Calculated properties

Q: What does HSE06-D3(BJ)//r²SCAN+rVV10 give for the reaction MoF6 → MoF5* + F* on (0001) facet of hexagonal La₂O₃ bearing 10.0 hydroxyl (OH) groups per square nanometer (1.20 nm² cell) (remark: not checked against measurements; other bonds change too; the slab has a lower form; the surface has many forms, and lower ones may exist)?
A: The reaction energy from the separated reactants to the adsorbed products is -3.43 eV.

Task: estimate the optB88-vdW//r²SCAN+rVV10 result for the reaction MoO2(acac)* + H2 → (MoO2(acac)·H2)* (with its H-H bond parted) on amorphous TiO₂ with adsorbed O-MoO₂(acac)* (OH density 4.1 per nm²) from the reaction of MoO₂(acac)2 with O-H* that releases acetylacetone (1.46 nm² cell) (remark: not checked against measurements; a structure isn't fully relaxed; one patch of a glass that a learned potential made; the precursor's own reaction is doubtful).
Answer: ΔE_rxn (separated reactants → adsorbed products, surface annealed) 0.28 eV

Q: What does r²SCAN+rVV10 give for the reaction O-H* + MoO2Cl2 → O-MoO2Cl* + HCl at a full inhibitor layer of butylphosphonic acid (bound by BuPO3H2 → PC4H10O3* + H*; 2.8 per nm²) on (0001) surface of wurtzite CoO bearing 5.7 bridging OH groups per square nanometre, representing cobalt native oxide (1.40 nm² cell) (remark: not checked against measurements; other bonds change too)?
A: The reaction energy from the separated reactants to the adsorbed products is -0.57 eV and the net reaction energy with reactants and products at infinite separation is -0.08 eV.

Task: estimate the ωB97M-V//r²SCAN+rVV10 result for the reaction [C8H17O3P]H* + Ru(EtCp)2 → [C8H17O3P]Ru(EtCp)* + EtCpH (Ru(EtCp)2 = bis(ethylcyclopentadienyl)ruthenium) at a full inhibitor layer of octylphosphonic acid (bound by OctPO3H2 + NH2* → PC8H18O3* + NH3; 4.3 per nm²), less one molecule per cell, on amorphous Si3N4 with 4.3 NH2 and 4.3 NH per nm² (1.16 nm² cell) (remark: not checked against measurements; its edge-sharing tetrahedra may be unusually reactive; one patch of a glass that a learned potential made; the reference layer relaxed to a lower form; the slab has a lower form).
Answer: reaction energy from the separated reactants to the adsorbed products 0.91 eV